Simulation summary

According to LAK, Y2Sc4AlInN8 in P-1 (remark: doubtful: it includes the strain energy of another functional's geometry) has an enthalpy of mixing ΔH_mix from the C2/m end members YSc2InN4 and YSc2AlN4 of 10.80 meV per atom.